{"compound": "gaseous MoFCl2", "system": "name: dichlorofluoromolybdenum", "method": "ωB97M-V without VV10//ωB97X-D3(BJ)", "remark": "not checked against measurements", "rotationally averaged electronic polarisability in the static limit [Å3]": 9.93}
{"compound": "gaseous InMeF(dmp)", "system": "name: (3-dimethylaminopropyl)fluoro(methyl)indium", "method": "ωB97M-V without VV10//ωB97X-D3(BJ)", "remark": "not checked against measurements", "rotationally averaged electronic polarisability in the static limit [Å3]": 17.3}
{"compound": "gaseous Mo(MeCp)(CO)2", "system": "name: dicarbonyl(methylcyclopentadienyl)molybdenum", "method": "ωB97M-V without VV10//ωB97X-D3(BJ)", "remark": "not checked against measurements", "rotationally averaged electronic polarisability in the static limit [Å3]": 20.4}
{"compound": "gaseous Zn(NEtMe)2", "system": "name: bis(ethylmethylamido)zinc", "method": "ωB97M-V without VV10//ωB97X-D3(BJ)", "remark": "not checked against measurements", "rotationally averaged electronic polarisability in the static limit [Å3]": 18.1}
{"compound": "gaseous AlCl2(OtBu)", "system": "name: (tert-butoxo)dichloroaluminium", "method": "ωB97M-V without VV10//ωB97X-D3(BJ)", "remark": "not checked against measurements", "rotationally averaged electronic polarisability in the static limit [Å3]": 15.3}
{"compound": "gaseous Nb(SH)2", "system": "name: bis(sulfanyl)niobium", "method": "ωB97M-V without VV10//ωB97X-D3(BJ)", "remark": "not checked against measurements", "rotationally averaged electronic polarisability in the static limit [Å3]": 14.6}
{"compound": "gaseous SbOF", "system": "name: fluorooxoantimony", "method": "ωB97M-V without VV10//ωB97X-D3(BJ)", "remark": "not checked against measurements", "rotationally averaged electronic polarisability in the static limit [Å3]": 5.83}
{"compound": "gaseous Nb(O)Me3", "system": "name: trimethyloxoniobium", "method": "ωB97M-V without VV10//ωB97X-D3(BJ)", "remark": "not checked against measurements", "rotationally averaged electronic polarisability in the static limit [Å3]": 12.9}